Simulation summary

Q: What does HSE06 on r²SCAN geometries give for a Ga atom (bonded to 4 O; 2.34 Å from the defect) at interstitial H (charge -1; as a hydroxyl; nearest metals Ga at 2.3 Å, Ga at 2.8 Å, In at 3.3 Å, In at 3.3 Å and In at 3.6 Å) in amorphous InGaZnO4 (cooled at 270 K/ps) (remark: such values missed their lab check; a learned potential made the glass; metals trap two of the electrons, and in HSE06 such forms are almost never as stable as charge +1)?
A: The C_Q (e²qQ/h) of ⁷¹Ga is 15.1 MHz.